DFT results

According to DD-RSH-CAM, titanium substituting for cadmium (Ti_Cd) in wurtzite CdSe (P6₃mc) (remark: this method missed its lab check on levels) has a ZPL (h⁺ capture at q = 0) of 1.50 eV. At the r²SCAN with HSE06 band edges level, molybdenum substituting for silicon (Mo_Si) in orthorhombic Si₂ON₂ (Cmc2₁) shows a ZPL energy for electron capture by the +1 charge state of 4.07 eV, a lattice relaxation energy for electron capture by the +1 charge state of 0.81 eV, a mean energy of the phonons coupled to electron capture by a center of charge +1 of 104 meV, a lower bound on the Huang–Rhys factor S for electron capture in charge state +1 of 7.8, a classical barrier for electron capture by multiphonon emission at a center of charge +1 of 3.27 eV and a 300 K emission peak width (FWHM) for capture of a CBM electron by the +1 charge state of 0.70 eV. At the DD-RSH-CAM level, rhodium substituting for molybdenum (Rh_Mo) in molybdenite (MoS₂) (P6₃/mmc) shows a ZPL energy for electron capture by the 0 charge state of 0.78 eV, a lattice relaxation energy for electron capture by the 0 charge state of 0.12 eV, a mean energy of the phonons coupled to electron capture by a center of charge 0 of 23 meV, a lower bound on the Huang–Rhys factor S for electron capture in charge state 0 of 5.4, a classical barrier for electron capture by multiphonon emission at a center of charge 0 of 0.86 eV and a photoluminescence peak energy for radiative recombination of a conduction-band electron with the defect in charge state 0 of 0.65 eV. According to DFT-HSE06, interstitial Ti in GaAl7N8 (Cm) (an ordered alloy) (remark: a lower state may be missing; this method missed its lab check on levels) has a ZPL energy for electron capture by the +3 charge state of 3.17 eV, a lattice relaxation energy for electron capture by the +3 charge state of 1.03 eV, a photoluminescence peak energy for radiative recombination of a conduction-band electron with the defect in charge state +3 of 2.14 eV and a 300 K emission peak width (FWHM) for capture of a CBM electron by the +3 charge state of 0.70 eV. At the DFT-HSE06 level, Na on Ga's site in zinc-blende GaAs (F-43m) (remark: may be too deep) shows a ZPL energy for electron capture by the -1 charge state of 0.66 eV, a lattice relaxation energy for electron capture by the -1 charge state of 0.24 eV, a mean energy of the phonons coupled to electron capture by a center of charge -1 of 19 meV, a lower bound on the Huang–Rhys factor S for electron capture in charge state -1 of 12.9, a classical barrier for electron capture by multiphonon emission at a center of charge -1 of 0.18 eV and a photoluminescence peak energy for radiative recombination of a conduction-band electron with the defect in charge state -1 of 0.42 eV. At the r²SCAN with HSE06 band edges + a polaron self-interaction correction level, boron substituting for germanium (B_Ge) in rutile GeO₂ (remark: this method missed its lab check on levels) shows a ZPL energy for electron capture by the 0 charge state of 2.36 eV, a lattice relaxation energy for electron capture by the 0 charge state of 1.10 eV, a mean energy of the phonons coupled to electron capture by a center of charge 0 of 67 meV, a lower bound on the Huang–Rhys factor S for electron capture in charge state 0 of 16.3, a classical barrier for electron capture by multiphonon emission at a center of charge 0 of 0.37 eV and a 300 K emission peak width (FWHM) for capture of a CBM electron by the 0 charge state of 0.69 eV. According to r²SCAN+rVV10 with HSE06 band edges, arsenic substituting for indium (As_In) in InP has a ZPL (h⁺ capture at q = 0) of 0.85 eV, a reorganisation energy λ for hole capture by a centre of charge 0 of 0.20 eV, an average vibrational quantum for hole capture by a center of charge 0 of 28 meV, a HR factor S, lower limit (h⁺ capture, charge state 0) of 6.9, a classical barrier for nonradiative hole capture in charge state 0 of 0.54 eV and an emission FWHM at 300 K for hole capture in charge state 0 of 0.25 eV. According to DD-RSH-CAM, chromium substituting for silicon (Cr_Si) in tetragonal ordered Ge₀.₂₅Si₀.₇₅ (P-4m2) (ordered alloy, Wyckoff position 2g with 2 Si and 2 Ge neighbors at an average distance of 2.38 Å) (remark: this method missed its lab check on levels) has a ZPL (h⁺ capture at q = -1) of 0.65 eV, a reorganisation energy λ for hole capture by a centre of charge -1 of 0.15 eV, an average vibrational quantum for hole capture by a center of charge -1 of 27 meV, a HR factor S, lower limit (h⁺ capture, charge state -1) of 5.5, a classical barrier for nonradiative hole capture in charge state -1 of 0.43 eV and a peak emission energy Eem for hole capture at charge -1 (if radiative) of 0.50 eV. According to DD-RSH-CAM, lithium in an interstitial position (Liᵢ) in tetragonal ZrO₂ (remark: a lower state may be missing; this method missed its lab check on levels) has a ZPL (h⁺ capture at q = 0) of 6.28 eV, a reorganisation energy λ for hole capture by a centre of charge 0 of 1.00 eV, an average vibrational quantum for hole capture by a center of charge 0 of 70 meV, a HR factor S, lower limit (h⁺ capture, charge state 0) of 14.3, a classical barrier for nonradiative hole capture in charge state 0 of 6.99 eV and a peak emission energy Eem for hole capture at charge 0 (if radiative) of 5.29 eV. According to r²SCAN+rVV10 with HSE06 band edges, boron substituting for arsenic (B_As) in monoclinic As₂Se₃ (C2/m) (4i site, CN = 6 (Se), mean d = 2.69 Å) (remark: this method missed its lab check on levels) has a ZPL energy for electron capture by the -1 charge state of 0.74 eV. At the DD-RSH-CAM level, sodium in an interstitial position (Naᵢ) in cubic Sc₂O₃ (remark: a lower state may be missing; the carriers may be the host's own; this method missed its lab check on levels) shows a ZPL (h⁺ capture at q = 0) of 6.10 eV, a reorganisation energy λ for hole capture by a centre of charge 0 of 1.23 eV, an average vibrational quantum for hole capture by a center of charge 0 of 63 meV, a HR factor S, lower limit (h⁺ capture, charge state 0) of 19.7, a classical barrier for nonradiative hole capture in charge state 0 of 4.80 eV and a peak emission energy Eem for hole capture at charge 0 (if radiative) of 4.86 eV. According to r²SCAN with HSE06 band edges, nickel in an interstitial position (Niᵢ) in ferroelectric LiNbO₃ (remark: a lower state may be missing) has a ZPL energy for electron capture by the +4 charge state of 3.09 eV, a lattice relaxation energy for electron capture by the +4 charge state of 1.02 eV, a mean energy of the phonons coupled to electron capture by a center of charge +4 of 67 meV, a lower bound on the Huang–Rhys factor S for electron capture in charge state +4 of 15.2, a classical barrier for electron capture by multiphonon emission at a center of charge +4 of 1.04 eV and a 300 K emission peak width (FWHM) for capture of a CBM electron by the +4 charge state of 0.67 eV.